Calculated properties

formula; system; functional; remark; result
Mo(110)/w-Al0.67Sc0.33N(0001)/Mo(110) capacitor in short circuit; 8 cation planes thick, ordered alloy with zigzag chains of the rarer cation, bcc Mo strained to fit the film, abrupt single-domain model, with Ta in place of the metal of the electrode's first plane at its top interface; r²SCAN+rVV10; "not checked against measurements; such voltages were far off in lab checks, mostly with the wrong sign"; built-in potential at zero displacement field (top minus bottom electron barrier) -0.15 V
reaction Ir(MeCp)(cod)* → Ir(cyclo[C(CH2)CHCHCHCH])(cod)* + H* on Ir(211) precovered with 1.1 (MeCp) per nm²; 1.82 nm² cell, cod: 1,5-cyclooctadiene; rev-vdW-DF2; this method missed its lab check on clean surfaces' barriers; apparent activation barrier, referenced to the gas-phase reactant -3.37 eV
OH-terminated Si(111) (one OH per top-layer Si); etch step (*Si)3Si(OH) + HF(g) + H2O(g) → (*Si)3SiF + H2O(g) + H2O(g) (HF replacing OH, with H2O as the proton's relay), cell area 1.15 nm²; r²SCAN+rVV10; not checked against measurements; "energy of co-adsorption of both molecules prior to reaction (exothermic negative) -1.79 eV; overall reaction energy (isolated reactants to isolated products) -0.31 eV; energy of the adsorbed products relative to the separated reactants -1.53 eV; product desorption energy (total for both gas molecules) 1.23 eV"
(0001)-oriented beta-Si3N4 with surface concentrations of 6.0 NH2/nm2 and 6.0 NH/nm2; "reaction N-SiH2(NH2)* + NH3 → N-SiH(NH2)2* + H2 (co-reactant's ligand exchange; following N-H* + SiH2(NEt2)2 → N-SiH2(NEt2)* + HNEt2 and then N-SiH2(NEt2)* + NH3 → N-SiH2(NH2)* + HNEt2; the grafted Si is bonded to one NH of the surface), cell area 1.50 nm²"; transition-state theory on rev-vdW-DF2//r²SCAN+rVV10; r2SCAN+rVV10 missed its lab check on barriers; "log10(k/s⁻¹) from the adsorbed state at 300 °C -1.3; log10(k/s⁻¹) from the adsorbed state at 400 °C 0.5"
a-In–Ga–Zn–O with cation ratio In:Ga:Zn = 2:3:1; O atom (bonded to 1 In, 1 Ga and 1 Zn at 1.82 to 2.05 Å), defect-free, melt-quenched sample 4; r²SCAN with semicore states; "such values missed their lab check; a learned potential made the glass"; nuclear quadrupole coupling constant C_Q of ¹⁷O -5.45 MHz
amorphous In-Ga-Zn oxide (In:Ga:Zn = 4:1:1); "Zn atom (bonded to 4 O; 2.36 Å from the defect) at interstitial H (charge -1; as a hydroxyl; nearest metals Zn at 2.4 Å, In at 2.7 Å, In at 3.1 Å, Ga at 3.1 Å and Ga at 3.2 Å)"; HSE06 on r²SCAN geometries; "such values missed their lab check; a learned potential made the glass; it may ionize in a larger cell; metals trap two of the electrons, and in HSE06 such forms are almost never as stable as charge +1; includes a lasting rearrangement of the glass; the sign means little, as η is near 1"; electric quadrupole interaction constant C_Q(⁶⁷Zn) -9.7 MHz
short-circuited TiN(111)/Al0.67Sc0.33N(0001)/TiN(111) capacitor with a wurtzite film and Ti-terminated electrodes; 8 cation planes thick, ordered alloy with zigzag chains of the rarer cation, rock-salt TiN strained to fit the film, abrupt single-domain model, with 1/3 N removed and 1/3 O added for each outermost cation at its top interface, at the bottom electrode; TASK on r²SCAN+rVV10 geometries; "the same calculation in r2SCAN+rVV10 missed its lab check; the electrode is strained by up to 5.6%; includes any change in the interface's bonding"; n-type SBH difference between polarization states (away from minus toward the electrode) -1.27 eV
thermal ALD of Mo on Mo(111) from Mo(C6H6)2, then O3, then H2; doses: 10 Pa for 2 s then 100 Pa for 10 s then 100 Pa for 10 s, with 5 s purges; a mean-field microkinetic model on RPBE//rev-vdW-DF2 (worse than guessing on published processes); "this model missed its lab check; the model has no sink for the precursor's carbon, so any that stays limits growth; saturation is unsure, as dense layers rebuild the surface; no growth of Mo, with solid Mo4O11 favoured; that may be false, as this functional puts deposition too far uphill"; "net growth per cycle (GPC) of Mo at 100 °C 0.00 atoms/nm²; net growth per cycle (GPC) of Mo at 200 °C 0.00 atoms/nm²"